α-cristobalite SiO2(101) with 4.9 single silanols per nm², reaction Zr-O-H* + Sn(NMe2)4 → Zr-O-Sn(NMe2)3* + HNMe2 (next cycle's ligand exchange; following O-H* + ZrCl4 → O-ZrCl3* + HCl and then O-ZrCl3* + H2O → O-ZrCl2(OH)* + HCl and then O-ZrCl2(OH)* + H2O → O-ZrCl(OH)2* + HCl and then O-ZrCl(OH)2* + H2O → O-Zr(OH)3* + HCl; the grafted Zr is bonded to one O and one OH of the surface), 1.63 nm² cell | r2SCAN+rVV10 (remark: this method missed its lab check on barriers; a barrierless path may exist) | intrinsic activation energy (adsorbed state to transition state) 0.03 eV | transition-state energy relative to the separated reactants -1.66 eV | transition-state energy relative to the adsorbed products 0.74 eV | overall barrier for reaction and desorption, taken as the largest uphill energy difference from any earlier to any later state 1.20 eV
otherwise unpassivated Ge(001)-(2×1), reaction SnH3* → SnH2* + H* (decomposition of an adsorbed fragment; the group's H moves to a surface Ge atom that is bonded to its site, and its Sn atom bonds to a surface Ge atom that is bonded to its site) at neighbouring atoms of two dimers in one row (Ge-SnH3 and Ge-H), 2.56 nm² cell | RPBE//r2SCAN+rVV10 (remark: r2SCAN+rVV10 missed its lab check on barriers; a state with two lone dangling bonds may have a lower, spin-polarized form) | kinetic barrier, largest minimum-to-TS energy rise 0.30 eV | E_rev‡, largest minimum-to-saddle rise 0.15 eV